Computed values

gas-phase oxidative-addition TS for Pt(PF3)3 + CH3CH2I → Pt(C2H5)I(PF3)3, singlet reaction channel
functional: ωB97X-D3(BJ)
imaginary frequency magnitude: 380 1/cm
overall charge on the first reactant's atoms by Hirshfeld (stockholder) partitioning: -0.01 e